According to HSE, V_O with 2 N substituting for 2 adjacent O, near the amorphous Al₂O₃/amorphous InGaZnO₄ interface (z = 5.1 Å into amorphous Al₂O₃, with z = 0 at interface 1) (remark: one site in one model; the defect moves or rebonds away from this site; this method missed its lab check) has an a_iso (14N, atom with the most spin, q = +1) of 25.6 MHz. According to HSE, near-interfacial V_O defect with one N atom added, a-SiO₂ on a-InGaZnO₄, model #2 (z = 0.5 Å into amorphous InGaZnO₄, with z = 0 at interface 2) (remark: one site in one model; this method missed its lab check) has an a_iso (14N, atom with the most spin, q = 0) of 27.8 MHz.